DFT results

## orthorhombic Al1 Mg1 Sr1 (Pnma)
r2SCAN meta-GGA results
E_form: -0.16 eV/atom

## Sr2Ag4Al3 (Fmmm)
r2SCAN meta-GGA results
E_form: -0.22 eV/atom

## Y3Cu2Ag4 (C2/m)
r2SCAN meta-GGA results
E_form: -0.23 eV/atom

## monoclinic Ca3 In2 Si4 (C2/m)
r2SCAN meta-GGA results
E_form: -0.34 eV/atom

## monoclinic Ag1 Cl6 K2 Pu1 (P2_1/c)
r2SCAN+U results
E_form: -2.02 eV/atom

## orthorhombic Cs1 Cu1 Mg1 S2 (Cmme)
r2SCAN+rVV10 results
E_form: -1.22 eV/atom

## tetragonal Cu6 Nb1 Ta1 Te8 (P-4m2)
r2SCAN+rVV10 results
E_form: -0.31 eV/atom

## monoclinic C4H4N2 (P2_1/c)
r2SCAN+rVV10 results
E_form: 0.06 eV/atom

## rhombohedral Bi1 Cd2 O6 Zr1 (R3)
r2SCAN meta-GGA results
E_form: -1.89 eV/atom

## orthorhombic Mg3 Zn1 (Cmcm)
r2SCAN meta-GGA results
E_form: -0.05 eV/atom

## tetragonal Cd2 Cl2 F5 K3 (I4/mmm)
r2SCAN meta-GGA results
E_form: -2.50 eV/atom

## orthorhombic Ir1 Sc2 Y1 (Cmcm)
r2SCAN meta-GGA results
E_form: -0.61 eV/atom

## rhombohedral Eu2 I1 S1 (R-3m)
r2SCAN+rVV10 results
E_form: -1.95 eV/atom

## tetragonal trithallium lead pentabromide
r2SCAN+rVV10 results
E_form: -0.99 eV/atom

## monoclinic P1 S5 Tl1 V1 (C2/m)
r2SCAN meta-GGA results
E_form: -0.67 eV/atom

## trigonal F6 Ir1 Na1 Ni1 (P-31c)
r2SCAN+U results
E_form: -2.15 eV/atom

## tetragonal Ge1 Ta1 Y1 (P4/nmm)
r2SCAN meta-GGA results
E_form: -0.70 eV/atom

## monoclinic C10H13N5O4 (P2_1)
r2SCAN+rVV10 results
E_form: -0.29 eV/atom

## trigonal Cs3 F9 K2 Np1 (P-3m1)
r2SCAN+U results
E_form: -3.30 eV/atom

## cubic Ba2 Ir1 Pt1 Sr6 (Fm-3m)
r2SCAN meta-GGA results
E_form: -0.27 eV/atom

## Mg4Pd2GaAl (P-6m2)
r2SCAN meta-GGA results
E_form: -0.51 eV/atom

## orthorhombic Cl2 H1 K3 (Immm)
r2SCAN+rVV10 results
E_form: -1.61 eV/atom

## triclinic C28H32N16 (P-1)
r2SCAN+rVV10 results
E_form: 0.03 eV/atom

## Sc2Ti4Ga3N3 (C2/c)
r2SCAN meta-GGA results
E_form: -1.36 eV/atom